Compound, System, Functional, Result
first transition state in the aqueous cleavage of the Si-Ge bond of SiH2(GeH3)-GeH3 (a cluster model of SiGe) by HO2⁻ (keeping its O-O bond), "3 further explicit waters, etchant at 1 mol/L, associative path; at this point: Si-O forms", B3LYP-D4/C-PCM, Si-Ge distance (bond to the leaving group) 2.395 Å; magnitude of the imaginary frequency 80 cm-1; Si-O distance (forming bond) 2.286 Å; angle between the forming bond and the bond to the leaving group 81 degrees
TS3 for Si–Ge bond cleavage in SiHF2-GeH3 (SiGe cluster model) by aqueous OH⁻, "3 further explicit waters, etchant at 1 mol/L, associative path; at this point: H transfer", B3LYP-D4/C-PCM, Si-Ge distance (bond to the leaving group) 4.209 Å; magnitude of the imaginary frequency 546 cm-1
first transition state (TS1) for HF2⁻ attack on SiH(GeH3)(OH)-GeH3 (a cluster representing SiGe) leading to Si–Ge bond rupture in water, "3 further explicit waters, etchant at 1 mol/L, associative path; at this point: Si-F forms", B3LYP-D4/C-PCM, Si-Ge distance (bond to the leaving group) 2.401 Å; magnitude of the imaginary frequency 100 cm-1; Si-F distance (forming bond) 2.130 Å; angle between the forming bond and the bond to the leaving group 82 degrees
first saddle point along the Si–Ge bond-breaking path for SiH2(OH)-GeH3 (SiGe cluster model) + H2O in the aqueous phase, "3 further explicit waters, in pure water, associative path; at this point: Si-O forms and 2 H transfers", B3LYP-D4/C-PCM, Si-Ge distance (bond to the leaving group) 2.631 Å; magnitude of the imaginary frequency 292 cm-1; Si-O distance (forming bond) 1.778 Å; angle between the forming bond and the bond to the leaving group 176 degrees
transition state 1 in the aqueous-phase Si–Ge scission of the SiGe model cluster SiH(GeH3)F-GeH3 by HF, "3 further explicit waters, etchant at 1 mol/L, associative path; at this point: Si-F forms and H transfer", B3LYP-D4/C-PCM, Si-Ge distance (bond to the leaving group) 2.392 Å; magnitude of the imaginary frequency 155 cm-1; Si-F distance (forming bond) 2.351 Å; angle between the forming bond and the bond to the leaving group 84 degrees
first intermediate in the aqueous cleavage of the Si-Ge bond of Si(OSiH3)2(GeH3)-GeH3 (a cluster model of SiGe under its native oxide) by HF, "3 further explicit waters, etchant at 1 mol/L, associative path; at this point: adduct", B3LYP-D4/C-PCM, Si-Ge distance (bond to the leaving group) 2.406 Å; Si-F distance (new bond) 1.777 Å; angle between the new bond and the bond to the leaving group 89 degrees
the intermediate in the aqueous cleavage of the Si-Ge bond of SiH2(GeH3)-GeH3 (a cluster model of SiGe) by water (helped by F⁻), "3 further explicit waters, etchant at 1 mol/L, direct path with no adduct; at this point: with the bond broken and a new group on the center", B3LYP-D4/C-PCM, Si-Ge distance (bond to the leaving group) 5.133 Å; Si-O distance (new bond) 1.663 Å; angle between the new bond and the bond to the leaving group 57 degrees
TS3 for Si–Ge bond cleavage in SiH2(OH)-Ge(GeH3)3 (SiGe cluster model) by aqueous HF2⁻, "3 further explicit waters, etchant at 1 mol/L, associative path; at this point: H transfer", B3LYP-D4/C-PCM, Si-Ge distance (bond to the leaving group) 4.207 Å; magnitude of the imaginary frequency 996 cm-1
"first TS of Si-Ge cleavage (SiGe cluster model Si(GeH3)(OH)2-GeH3, etching species F⁻, aqueous)", "3 further explicit waters, etchant at 1 mol/L, associative path; at this point: Si-F forms", B3LYP-D4/C-PCM, Si-Ge distance (bond to the leaving group) 2.382 Å; magnitude of the imaginary frequency 104 cm-1; Si-F distance (forming bond) 2.279 Å; angle between the forming bond and the bond to the leaving group 78 degrees
TS2 for aqueous Si–Ge hydrolysis of SiH2(OH)-Ge(SiH3)3 (SiGe cluster model) by H2O, "3 further explicit waters, in pure water, associative path; at this point: Si-Ge breaks and H transfer", B3LYP-D4/C-PCM, Si-Ge distance (bond to the leaving group) 3.236 Å; magnitude of the imaginary frequency 116 cm-1
second transition state in the aqueous oxidation of the Si-Ge bond of SiH2(GeH3)-GeH3 (a cluster model of SiGe) by H2O2 with NH3, "3 further explicit waters, etchant at 1 mol/L, its parts already together, multistep oxidation; at this point: Ge-O forms, Si-Ge breaks, O-O breaks and 2 H transfers", B3LYP-D4/C-PCM, Si-Ge distance (bond to the leaving group) 2.606 Å; magnitude of the imaginary frequency 428 cm-1
second intermediate in the cleavage of the Si–Ge bond of the SiGe cluster model SiH2(OH)-Ge(SiH3)3 by HF2⁻ in aqueous solution, "3 further explicit waters, etchant at 1 mol/L, associative path; at this point: with the bond broken and a new group on the center", B3LYP-D4/C-PCM, Si-Ge distance (bond to the leaving group) 4.783 Å; Si-F distance (new bond) 1.631 Å; angle between the new bond and the bond to the leaving group 147 degrees
intermediate in the aqueous oxidation of the Si-Ge bond of Si(GeH3)2(OH)-GeH3 (a cluster model of SiGe) by peracetic acid, "3 further explicit waters, etchant at 1 mol/L, multistep oxidation; at this point: adduct", B3LYP-D4/C-PCM, Si-Ge distance (bond to the leaving group) 2.431 Å
fourth transition state in the aqueous cleavage of the Si-Ge bond of Si(OSiH3)(GeH3)2-GeH3 (a cluster model of SiGe under its native oxide) by HF2⁻, "3 further explicit waters, etchant at 1 mol/L, associative path; at this point: 2 H transfers", B3LYP-D4/C-PCM, Si-Ge distance (bond to the leaving group) 4.868 Å; magnitude of the imaginary frequency 146 cm-1
first transition state in the aqueous oxidation of the Si-Ge bond of SiH(GeH3)(SiH3)-GeH3 (a cluster model of SiGe) by H2O2, "3 further explicit waters, etchant at 1 mol/L, multistep oxidation; at this point: Si-O forms and 2 H transfers", B3LYP-D4/C-PCM, Si-Ge distance (bond to the leaving group) 2.536 Å; magnitude of the imaginary frequency 536 cm-1; Si-O distance (forming bond) 1.984 Å; angle between the forming bond and the bond to the leaving group 176 degrees
the third transition state in the aqueous cleavage of the Si-Ge bond of SiH(GeH3)(SiH3)-GeH3 (a cluster model of SiGe) by HF, "3 further explicit waters, etchant at 1 mol/L, associative path; at this point: H transfer", B3LYP-D4/C-PCM, Si-Ge distance (bond to the leaving group) 3.733 Å; magnitude of the imaginary frequency 782 cm-1
second transition state in the aqueous oxidation of the Si-Ge bond of SiHF2-GeH3 (a cluster model of SiGe) by H2O2, "3 further explicit waters, etchant at 1 mol/L, multistep oxidation; at this point: Ge-O forms, Si-Ge breaks, O-O breaks and H transfer", B3LYP-D4/C-PCM, Si-Ge distance (bond to the leaving group) 2.508 Å; magnitude of the imaginary frequency 339 cm-1
the third transition state in the aqueous cleavage of the Si-Ge bond of Si(GeH3)2(OH)-GeH3 (a cluster model of SiGe) by water, "3 further explicit waters, in pure water, associative path; at this point: Si-Ge breaks and H transfer", B3LYP-D4/C-PCM, Si-Ge distance (bond to the leaving group) 2.634 Å; magnitude of the imaginary frequency 310 cm-1
first intermediate in the aqueous cleavage of the Si-Ge bond of Si(GeH3)3-GeH3 (a cluster model of SiGe) by F⁻, "3 further explicit waters, etchant at 1 mol/L, associative path; at this point: adduct", B3LYP-D4/C-PCM, Si-Ge distance (bond to the leaving group) 2.395 Å; Si-F distance (new bond) 1.866 Å; angle between the new bond and the bond to the leaving group 91 degrees
first transition state in the aqueous oxidation of the Si-Ge bond of SiH(SiH3)2-GeH3 (a cluster model of SiGe) by H2O2, "3 further explicit waters, etchant at 1 mol/L, multistep oxidation; at this point: Si-O forms and 2 H transfers", B3LYP-D4/C-PCM, Si-Ge distance (bond to the leaving group) 2.552 Å; magnitude of the imaginary frequency 488 cm-1; Si-O distance (forming bond) 1.971 Å; angle between the forming bond and the bond to the leaving group 175 degrees
"first TS of Si-Ge cleavage (SiGe cluster model SiH(OH)2-GeH3, etching species F⁻, aqueous)", "3 further explicit waters, etchant at 1 mol/L, associative path; at this point: Si-F forms", B3LYP-D4/C-PCM, Si-Ge distance (bond to the leaving group) 2.381 Å; magnitude of the imaginary frequency 75 cm-1; Si-F distance (forming bond) 2.344 Å; angle between the forming bond and the bond to the leaving group 76 degrees
Si(OH)3–GeH3 in aqueous solution, "dash indicates the target bond, before onset of attack", B3LYP-D4/C-PCM, Si-Ge distance (bond to the leaving group) 2.386 Å
first intermediate in the aqueous cleavage of the Si-Ge bond of Si(GeH3)2(OH)-GeH3 (a cluster model of SiGe) by F⁻, "3 further explicit waters, etchant at 1 mol/L, associative path; at this point: adduct", B3LYP-D4/C-PCM, Si-Ge distance (bond to the leaving group) 2.526 Å; Si-F distance (new bond) 1.823 Å; angle between the new bond and the bond to the leaving group 175 degrees
the intermediate in the aqueous cleavage of the Si-Ge bond of Si(SiH3)2(OH)-GeH3 (a cluster model of SiGe) by water, "3 further explicit waters, in pure water, direct path with no adduct; at this point: with the bond broken and a new group on the center", B3LYP-D4/C-PCM, Si-Ge distance (bond to the leaving group) 4.180 Å